First-principles data

We ran PBE+D3 on a 2D sheet of monoclinic Sn$_{2}$GeSe$_{6}$ in C2/m (layer number N = 1) and found that its EA is 5.43 eV.
When antifluorite lithium selenide(110) surface in Fm$\bar{3}$m (8.5 Å thick film) is calculated with DFT (PBE), the EA is 2.10 eV.
We ran PW91 on the (010) surface of SnGeO4 in Cmmm (13.3 Å film) and found that its EA is 6.66 eV.
When the (10-10) surface of Pb3S2Se in P-3m1 (3.7 Å film) is calculated with TPSS, the EA is 3.40 eV.
When a 2D sheet of molybdenum sulfide selenide is calculated with PW91 (remark: doubtful), the EA is 4.11 eV.
When a film, in (11$\bar{2}$0) orientation, of InGaN$_{2}$ (thickness ≈ 8 Å, indices referred to the ordered cell) is calculated with PW91, the EA is 4.62 eV.
When a 2D sheet of brucite MgH$_{2}$O$_{2}$ in P$\bar{3}$m1 (layer number N = 1) is calculated with HSE06@PBE, the EA is 0.98 eV.
When the (100) surface of HfTiO4 in P21 (4.9 Å film) is calculated with DFT (PBE), the EA is 4.62 eV.
We ran LDA+SOC on trigonal Ga$_{2}$PAs(11$\bar{2}$0) surface in P3m1 (3.9 Å thick film) and found that its EA is 4.05 eV.
We ran DFT (PBEsol) on chalcopyrite copper indium diselenide(110) surface in I$\bar{4}$2d (10.2 Å thick film) and found that its EA is 4.48 eV. Measurements on CuInSe2 (chalcopyrite, I-42d) find an electron affinity of 4.58 eV (300 K).
When trigonal AlYO$_{3}$(11$\bar{2}$0) surface in P3m1 (9.9 Å thick film) is calculated with DFT (PBE), the EA is 1.79 eV.
When tetragonal HZO(100) surface in I$\bar{4}$m2 (8.0 Å thick film) is calculated with vdW-DF-C09, the EA is 2.87 eV.
We ran DFT (PBEsol) on rhombohedral NaSbSeTe(11$\bar{2}$0) surface in R3m (10.6 Å thick film) and found that its EA is 3.81 eV.
We ran DFT (PBE) on trigonal In$_{3}$AsSb$_{2}$(11$\bar{2}$0) surface in P3m1 (4.5 Å thick film) and found that its EA is 3.70 eV.
We ran DFT (PBEsol) on wurtzite cadmium telluride(10$\bar{1}$0) surface (11.9 Å thick film) and found that its EA is 4.01 eV. Experimentally, CdTe (zinc blende, F-43m) has an electron affinity of 4.28 eV (300 K).
When orthorhombic GaAlP$_{2}$(010) surface in Pmc2$_{1}$ (6.7 Å thick film) is calculated with HSE06@PBE, the EA is 3.69 eV.
We ran r2SCAN meta-GGA on t-hafnium oxide(100) surface (9.0 Å thick film) and found that its EA is 1.58 eV. Measurements on HfO2 (phase not stated) find an electron affinity of 2.7 eV.
When a 2D sheet of monoclinic BiSb$_{3}$Se$_{2}$Te$_{4}$ in Cm (2-layer-thick film) is calculated with optB88-vdW, the EA is 4.41 eV.
When the (11-20) surface of Si2GeSn in P3m1 (8.1 Å film, hydrogen-capped) is calculated with DFT-LDA, the EA is 3.33 eV.
When rock salt strontium sulfide(001) surface in Fm$\bar{3}$m (12.0 Å thick film) is calculated with PBE+D3(BJ), the EA is 1.65 eV.
When the (001) surface of marcasite LiO2 in Pnnm (5.3 Å film) is calculated with DFT (PBEsol), the EA is 4.26 eV.
When a 2D sheet of monoclinic ZrTiN$_{2}$Cl$_{2}$ in P2/m (layer number N = 1) is calculated with r2SCAN meta-GGA, the EA is 5.54 eV.
When the (11-20) surface of CdZnS2 in R3m (5.9 Å film) is calculated with DFT-LDA, the EA is 4.06 eV.
We ran r²SCAN+D3(BJ) on orthorhombic In$_{2}$AlSb$_{2}$As(100) surface in Imm2 (8.8 Å thick film) and found that its EA is 3.85 eV.
We ran r²SCAN+D3(BJ) on a 2D sheet of rhombohedral antimony selenide (2-layer-thick film) and found that its EA is 4.85 eV. In experiments on Sb2Se3 (Pnma), the electron affinity is 4.15 eV.
We ran DFT-LDA on a (100) film of NaZnSb (about 9 Å thick) and found that its EA is 3.62 eV.
We ran DFT-LDA on a 2D sheet of trigonal HfSSe in P3m1 (3-layer-thick film) (remark: doubtful) and found that its EA is 5.56 eV.
We ran r2SCAN meta-GGA on the (10-10) surface of wurtzite GaAs in P63mc (13.8 Å film) and found that its EA is 3.84 eV. Experiment gives GaAs (F-43m) an electron affinity of 4.07 eV (300 K).
When a sheet of InGaSSe in P63mc (2 layers) is calculated with RPBE+D3 (remark: doubtful), the EA is 4.39 eV.
When the (11-20) surface of alpha-AgGaO2 in R-3m (9.0 Å film) is calculated with PBEsol+D3, the EA is 4.57 eV.
We ran PBE+D3(BJ) on a 2D sheet of monoclinic BiSbTe$_{3}$ in P2$_{1}$/m (layer number N = 1) and found that its EA is 4.23 eV.
When monoclinic yttrium niobate(001) surface in P2/c (7.9 Å thick film) is calculated with PBE0@PBE, the EA is 2.45 eV.